DFT results

At the RPBE//r²SCAN+rVV10 level, the etch step F2(g) → F (on a further Si) + F (on its neighbour Si and a further Si), with the surface's Si-Si parted (the first reaction of F2 near the Ge-Si back bond of (*Si)2GeF2; once the site has reacted with 1 F2; Ge in place of the reacting Si atom) on silicon (100)-(2×1) with a single fluorine on each dimer atom (simulation cell with a 1.18 nm² cross-section parallel to the surface) (remark: not checked against measurements) shows a reactant adsorption energy before reaction (negative means binding) of 0.22 eV and a reaction energy from the separated reactants to the product of -4.57 eV. According to hybrid DFT (HSE06), a Hg-for-Mg substitution (HgMg) in magnesium oxide (charge-state-specific ground-state geometry) (remark: not checked against measurements) has a trap level Et − Ev (+2/+1) of 0.51 eV, a rate of change with pressure of ET − EV for the (+2/+1) level of -4 meV/GPa and a pressure dependence of the (+2/+1) level depth below EC, d(EC − ET)/dP of 68 meV/GPa.